Crystal  Space group  System  Theory  Remark  Result
monoclinic HfO2  P21/c  Mg on Hf's site next to a vacancy of O, on the O site with 4 Hf neighbours at a mean 2.20 Å, net spin 1 μB at charge -1 and 0 μB at charge -2, in a metastable form at charge -1  HISS  this method missed its lab check  transition level ε(-/2-) measured from the VBM 4.99 eV; transition level ε(-/2-) measured down from the CBM 1.59 eV
β-Si3N4  P63/m  C on Si's site next to Ti on Si's site, net spin 0 μB at charge 0 and 1 μB at charge -1, in a metastable form at charge 0  DD-r2SCAN  -  transition level ε(0/-) measured from the VBM 3.45 eV; transition level ε(0/-) measured down from the CBM 3.50 eV
HfZrO4  P21  Ag_Hf, alloy with ordered site occupancies  r2SCAN with HSE06 band edges  less sure for a partly filled d or f shell; the host's gap may be too narrow  transition level ε(+/0) measured from the VBM 0.74 eV; transition level ε(+/0) measured down from the CBM 4.96 eV; transition level ε(0/-) measured from the VBM 1.32 eV; transition level ε(0/-) measured down from the CBM 4.39 eV; transition level ε(-/2-) measured from the VBM 2.03 eV; transition level ε(-/2-) measured down from the CBM 3.67 eV
GaN  -  Ca_Ga–Cd_Ga, total magnetic moment 1 μB for q = -1 and 0 μB for q = -2, metastable configuration at q = -2  HISS  the pair isn't bound at some charges; this method missed its lab check  transition level ε(-/2-) measured from the VBM 1.72 eV; transition level ε(-/2-) measured down from the CBM 2.34 eV
rutile GeO2  -  Ba_Ge  r2SCAN with HSE06 band edges  the host's gap may be too narrow  transition level ε(0/-) measured from the VBM 1.55 eV; transition level ε(0/-) measured down from the CBM 2.21 eV; transition level ε(-/2-) measured from the VBM 2.37 eV; transition level ε(-/2-) measured down from the CBM 1.39 eV
4H-SiC  -  P_C–C_i, at the h site of C, total magnetic moment 1 μ_B for q = 0 and 0 μ_B for q = -1  HISS  this method missed its lab check  transition level ε(0/-) measured from the VBM 2.68 eV; transition level ε(0/-) measured down from the CBM 1.00 eV
AlN  -  Be_Al–Ca_Al, lowest-energy configuration for each charge state  hybrid DFT (HSE06)  not checked against measurements  transition level ε(0/-) measured from the VBM 1.03 eV; d(ET − EV)/dp, 0/-1 level 7 meV/GPa; pressure coefficient of the depth of the (0/-1) charge transition level below the conduction band edge 37 meV/GPa
c-BAs  -  Be_B–C_As, lowest-energy configuration for each charge state  hybrid DFT (HSE06)  not checked against measurements  transition level ε(0/-) measured from the VBM 0.11 eV; d(ET − EV)/dp, 0/-1 level -5 meV/GPa; pressure coefficient of the depth of the (0/-1) charge transition level below the conduction band edge -1 meV/GPa